First-principles data

KCdP (P63/mmc) was studied in PET-OMAD-S (machine-learned potential), where its mean atomic volume equals 27.3 Å3/atom.